Formula & Case & Functional & Remark & Result \\
\hline
one Mn atom on free-standing monolayer h-BN with a 21.8° tilt boundary of pentagons and heptagons, with B-B bonds & - & rev-vdW-DF2 on r2SCAN+rVV10 geometries & the same calculation in r2SCAN+rVV10 missed its lab check & adsorption energy at the most stable site, relative to the isolated atom (positive = bound) 0.34 eV; E$_{TS}$ − E$_{free}$ atom for penetration through the sheet 1.57 eV; relative energy of the deepest site (zero: adatom on pristine sheet) -0.18 eV; energy difference between the penetration transition state and an adatom on the pristine sheet, positive if the transition state is higher 1.73 eV \\
amorphous In-Ga-Zn oxide (In:Ga:Zn = 1:1:2) & Ga atom (bonded to 4 O; 2.68 Å from the defect) at an O vacancy holding one H (charge +1; as H on metal; the missing O was bonded to 1 In, 1 Ga and 2 Zn; nearest metals In at 2.0 Å, Zn at 2.3 Å, Zn at 2.4 Å, Ga at 2.7 Å and Zn at 3.5 Å) & LAK on r2SCAN geometries & such values missed their lab check; a learned potential made the glass; includes a lasting rearrangement of the glass & ⁷¹Ga quadrupolar coupling constant C_Q 24.9 MHz \\
Pca2₁ Hf$_{0.5}$Zr$_{0.5}$O$_2$ with 18.8% Yb on cation sites, compensated by vacancies on 4.69% of O sites & no applied stress, random alloy modelled by one Hf$_{13}$Zr$_{13}$Yb$_6$O$_{61}$ SQS, single-domain, axis convention: 1 the longest axis, 3 parallel to P on the fluorite-referenced branch & DFT (PBEsol) & not checked against measurements; the polar phase is strongly distorted & d$_{33}$ -1.1 pm/V; d$_{31}$ 1.9 pm/V; d$_{32}$ -1.9 pm/V; d$_{15}$ 3.7 pm/V; d$_{24}$ 12.5 pm/V; thin-film piezoelectric coefficient d33,f along c, substrate-clamped -1.16 pm/V \\
gas-phase reaction Si(CH3)2(N(CH3)2)2 + cyclo[NHSiH2NHSiH2] → Si(CH3)2(N(CH3)2)(NHSiH2NHSiH2N(CH3)2) & second reactant: a molecular model of a silazane ring of two Si; surface modeled: silicon nitride & transition-state theory with Eckart tunneling on r2SCAN-D4//ωB97X-D3(BJ) & not checked against measurements; a structure keeps a stray imaginary mode & base-10 logarithm of the limiting high-pressure rate constant k$_∞$ in cm³ molecule⁻¹ s⁻¹ at 100 °C -23.8; base-10 logarithm of the limiting high-pressure rate constant k$_∞$ in cm³ molecule⁻¹ s⁻¹ at 200 °C -22.4; base-10 logarithm of the limiting high-pressure rate constant k$_∞$ in cm³ molecule⁻¹ s⁻¹ at 300 °C -21.4; base-10 logarithm of the limiting high-pressure rate constant k$_∞$ in cm³ molecule⁻¹ s⁻¹ at 400 °C -20.7 \\